TiK2O3 in Cmc21, no. 36 was studied in DFT-r2SCAN, where its magnetic moment equals 0.0 μB/atom.
Within DFT-r2SCAN, ordered Rb0.5Na0.5Br3 in P2/m, no. 10 is found to have a magnetic moment of 0.0 μB/atom.
Within r2SCAN+rVV10, NaCl-type SnP is found to have a magnetic moment of 0.0 μB/atom.
Within DFT-r2SCAN, Lu2ZrS in R-3m is found to have a magnetic moment of 0.0 μB/atom.
Al3SrLiN4 in P-1, no. 2 was studied in DFT-r2SCAN, where its magnetic moment equals 0.0 μB/atom.
Within DFT-PBEsol, Al4Li4Si3 in Immm, no. 71 is found to have a magnetic moment of 0.0 μB/atom.
Within HSE06+D3, Zn2P2Se6 in R-3 is found to have a magnetic moment of 0.0 μB/atom.
infinite-layer CuCaO2 was studied in rev-vdW-DF2, where its magnetic moment equals 0.0 μB/atom.
BeGeAs2 in I-42d, no. 122 was studied in DFT-HSE06, where its magnetic moment equals 0.0 μB/atom.
Within DFT-r2SCAN, MgB2C2 in P-3m1, no. 164 is found to have a magnetic moment of 0.0 μB/atom.
ordered RbGa0.5Al0.5F3 in Fm-3m, no. 225 was studied in DFT-r2SCAN, where its magnetic moment equals 0.0 μB/atom.
Be(OH)2 in P212121 was studied in r2SCAN+rVV10, where its magnetic moment equals 0.0 μB/atom.
Within DFT-r2SCAN, CdY3O in Pm-3m, no. 221 is found to have a magnetic moment of 0.0 μB/atom.
Within DFT-r2SCAN, CsCaCoH6 in F-43m is found to have a magnetic moment of 0.0 μB/atom.
Within DFT-PBEsol, LaIr2Si2 in I4/mmm is found to have a magnetic moment of 0.0 μB/atom.
Within DFT-r2SCAN, ordered W0.5Mo0.5O2 in P21, no. 4 is found to have a magnetic moment of 0.0 μB/atom.
Rh3YB2 in P6/mmm, no. 191 was studied in r2SCAN+rVV10, where its magnetic moment equals 0.0 μB/atom.
HfNpN2 in R-3m, no. 166 was studied in DFT-r2SCAN, where its magnetic moment equals 0.0 μB/atom.
TlHgNa3 in R3m, no. 160 was studied in DFT-r2SCAN, where its magnetic moment equals 0.0 μB/atom.
Within DFT-r2SCAN, Na3Hg6Sn4F23 in Cm is found to have a magnetic moment of 0.0 μB/atom.
Within r2SCAN+rVV10, Ac2Al2I in P63/mmc is found to have a magnetic moment of 0.0 μB/atom.
Within r2SCAN+rVV10, Li2SeCl6 in P-31m is found to have a magnetic moment of 0.0 μB/atom.
CaSn in Cmcm was studied in DFT-r2SCAN, where its magnetic moment equals 0.0 μB/atom.
Re4ScSi2 in Cmmm, no. 65 was studied in DFT-r2SCAN, where its magnetic moment equals 0.0 μB/atom.
BiLa2O4Br in P4mm, no. 99 was studied in DFT-r2SCAN, where its magnetic moment equals 0.0 μB/atom.
Within DFT-r2SCAN, PbAg4SI4 in P3m1, no. 156 is found to have a magnetic moment of 0.0 μB/atom.
Within DFT-r2SCAN, Au2SO4 in C222, no. 21 is found to have a magnetic moment of 0.0 μB/atom.
Within r2SCAN+rVV10, CaAlNbO5 in C2/c is found to have a magnetic moment of 0.0 μB/atom.
NbNaBr2Cl6 in P-1, no. 2 was studied in optB86b-vdW, where its magnetic moment equals 0.0 μB/atom.
Within r2SCAN+rVV10, Ru3Hf2ScSi3 in Amm2, no. 38 is found to have a magnetic moment of 0.0 μB/atom.
Within DFT-r2SCAN, Pt2BaKP2 in P-3m1, no. 164 is found to have a magnetic moment of 0.0 μB/atom.
Within rev-vdW-DF2, paraelectric SbSI in Pnma, no. 62 is found to have a magnetic moment of 0.0 μB/atom.